Computed values

gas-phase reaction CH2CHOH → CH2CO + H2 | transition-state theory on ωB97M(2)//PBE0-D3(BJ) with Lindemann falloff (remark: the same calculation in ωB97M-V missed its lab check on main-group rates) | log10 of the rate constant in s⁻¹ (300 °C, in 100 Pa of N2) -19.1
near-surface diffusion of atomic N into the Rh(111) slab, 5.3 nitrogen adatoms per square nanometer (3 per cell), all left on the surface but the most weakly bound, which moves from its best buried site no deeper than 2.15 Å to its best site 2.15 to 4.3 Å deep | rev-vdW-DF2 + harmonic transition-state theory (remark: not checked against measurements) | log10 of the rate constant in s⁻¹ (200 °C) -9.3 | log10 of the rate constant in s⁻¹ (300 °C) -5.4 | log10 of the rate constant in s⁻¹ (400 °C) -2.7
a-SiCN:H with 39 at.% H (modeled as Si36N22C28H54), reaction Si-CH3 + H2S → Si-SH + CH4 of one molecule with one Si-CH3 bond, Si–C scission at a site chosen as representative, 1.85 Å bond, target Si bound to 1 H, 2 N and 1 C, leaving-group C to 3 H and 1 Si at 110°, 111° and 111° to the cleaved bond | transition-state theory on r2SCAN+rVV10 (remark: not checked against measurements; the glass is a bond-switching model; may be several orders of magnitude too high; no tunnelling or back reaction) | log10 of the rate constant in s⁻¹ (once the molecule is beside the bond, 25 °C) -31.2 | log10 of the rate per bond in s⁻¹ (in equilibrium with the gas at 1 bar, 25 °C) -31.3
diffusion of subsurface H toward the Cu(111) surface, from the most stable absorbed state of H at depth 2.15–4.3 Å to that at depth ≤ 2.15 Å, at 2.0 atoms/nm², tunneling ignored | RPBE + harmonic transition-state theory on rescaled rev-vdW-DF2 geometries and vibrations | log10 of the rate constant in s⁻¹ (200 °C) 8.8 | log10 of the rate constant in s⁻¹ (300 °C) 9.5 | log10 of the rate constant in s⁻¹ (400 °C) 10.0